Calculated properties

r2SCAN+rVV10 predicts that the reaction Si-O + H2 → Si-H + H-O of one molecule with one Si-O bond in a-Al$_2$SiO$_5$ (at one 1.61 Å bond picked for a low product, with the attacked Si bonded to 4 O, and the leaving O to 1 Si and 1 Al at an angle of 113° to the bond, in the product) (remark: a learned potential made the glass; other bonds change too) has a distance of the departing oxygen atom from the attacked silicon atom of 2.95 Å, a Si(attacked)–H(attacking, from the molecule) distance of 1.46 Å, a H–H separation between the attacking and transferring atoms of the molecule of 3.14 Å and an O···H distance (leaving atom to transferred atom) of 0.96 Å.
r2SCAN+rVV10 predicts that the reaction Si-O + HBr → Si-Br + H-O of one molecule with one Si-O bond in amorphous SiOₓ with x = 1.75 (modelled as Si40O70) (at one 1.62 Å bond picked as typical, with the attacked Si bonded to 4 O, and the leaving O to 2 Si at an angle of 127° to the bond, at the transition state) (remark: the glass is a bond-switching model; the attacked bond doesn't fully break) has a distance of the departing oxygen atom from the attacked silicon atom of 1.84 Å, a d(Si–Br) between the attacked atom and the Br from the molecule of 2.63 Å, an interatomic distance between the reacting molecule's Br and the migrating H of 2.01 Å and an O···H distance (leaving atom to transferred atom) of 1.01 Å.
r2SCAN+rVV10 predicts that the reaction Si-O + HCl → Si-Cl + H-O of one molecule with one Si-O bond in amorphous Si$_{44}$O$_{66}$ (SiOₓ, x = 1.5) (at one 1.66 Å bond picked for a low transition state, with the attacked Si bonded to 3 O and 1 Si, and the leaving O to 2 Si at an angle of 121° to the bond, in the product) (remark: the glass is a bond-switching model) has a distance of the departing oxygen atom from the attacked silicon atom of 3.52 Å, a d(Si–Cl) between the attacked atom and the Cl from the molecule of 2.09 Å, an interatomic distance between the reacting molecule's Cl and the migrating H of 2.12 Å and an O···H distance (leaving atom to transferred atom) of 0.97 Å.